DFT results

BaHfS3 [C2/m]
functional: r2SCAN+SOC
remark: doubtful
hole mass (harmonic mean over directions): 0.468 m_e

Ga4Al2Sb3As3 [P-4m2]
functional: LAK
hole mass (harmonic mean over directions): 0.150 m_e

Al2CS [I-42d]
functional: DFT (PBEsol)
remark: doubtful
hole mass (harmonic mean over directions): 0.488 m_e

GaAlB2N4 [Pm]
functional: DFT-LDA
hole mass (harmonic mean over directions): 0.780 m_e

Al2InB2As5 [Cm]
functional: MS0
hole mass (harmonic mean over directions): 0.336 m_e
energy of mixing from Al3B2As5 and In3B2As5 in the Imm2 structure: 5.918 meV/atom

YGaO3 [R32]
functional: TASK
remark: doubtful
hole mass (harmonic mean over directions): 2.004 m_e

Hg2SiSe4 [I-4]
functional: DFT (PBEsol)
hole mass (harmonic mean over directions): 0.682 m_e
shear modulus (Hill average): 18.35 GPa
Young's modulus (Hill average): 46.89 GPa
elastic constant C11: 57.23 GPa
elastic constant C12: 35.40 GPa
elastic constant C13: 24.32 GPa

CsSnGaCl6 [P312]
functional: MS-B86bl
remark: doubtful
hole mass (harmonic mean over directions): 7.847 m_e

NaVOCl4 [C2]
functional: HSE06+D3(BJ)
remark: doubtful
hole mass (harmonic mean over directions): 2.741 m_e

Mg2CdS2Se [Cmc21]
functional: MS-PBEl
hole mass (harmonic mean over directions): 0.726 m_e

CaB2ZrS3O3 [P1]
functional: HSE06 hybrid DFT
remark: doubtful
hole mass (harmonic mean over directions): 1.186 m_e

B1 LiCl
functional: WC
remark: doubtful
hole mass (harmonic mean over directions): 1.109 m_e